Simulation summary

At the r²SCAN level, the (100) surface plane of Co4 Cu1 Ni8 (C2/m) (d_slab = 7.7 Å) shows a work function φ of 4.34 eV. At the HSE06 level, a (001) film of NiCuTe (about 12 Å thick (on the ordered crystal's own axes)) shows a work function φ of 4.44 eV. At the v2-sregTM level, the (100) surface plane of Cu6 Ni1 Sc2 (C2/m) (d_slab = 10.9 Å) shows a work function φ of 4.48 eV. According to PBEsol, a Vac_Se× center (next to 1 Ti and 2 Zr) in a sheet of Se6 Ti2 Zr1 (27 atoms/cell) has a work function φ of 5.06 eV. At the r²SCAN level, the (001) surface of Ti3CN2 (P4/nmm) (12.7 Å film) shows a work function φ of 3.94 eV. According to r2SCAN+SOC, the (100) surface plane of Ag1 Cu1 (P4/nmm) (d_slab = 4.3 Å) has a work function φ of 4.17 eV. According to r²SCAN, the (001) surface of MgYGe (I4/mmm) (22.7 Å film) has a work function φ of 2.92 eV. According to r²SCAN, the (110) surface plane of Bi1 Ru1 Sc2 (P4/mmm) (d_slab = 6.9 Å) has a work function φ of 3.85 eV.